Calculated properties

[r2SCAN ΔSCF] amorphous InZnO_x (In/Zn = 1/2), Zn atom (with a share of the trapped electrons; neighbours O at 1.92 and 1.94 Å; nearest metal In at 2.69 Å; 1.75 Å from the defect) at an O vacancy (charge 0; the missing O was bonded to 1 In and 3 Zn; nearest metals Zn at 1.7 Å, In at 2.4 Å, Zn at 2.4 Å, Zn at 2.7 Å and Zn at 3.0 Å) (remark: not checked against measurements; a learned potential made the glass): core-level Zn 2p binding-energy shift (relative to its element's mean in the defect-free film) = 0.44 eV
[HSE06 ΔSCF] a-HfO₂/a-In₃GaZn₂O₈ stack, Zn atom (bonded to 4 O at 1.89 to 1.99 Å; 2.2 Å from the defect's centre; 5.0 Å into the amorphous In3GaZn2O8 from the interface) at interstitial H (charge +1; 3.2 Å into the amorphous In3GaZn2O8 from the interface) in a stack (remark: atoms' shifts narrowly missed their lab check; one small model of the interface): core-level Zn 2p binding-energy shift (relative to the mean line inside the amorphous In3GaZn2O8 without the defect) = -0.01 eV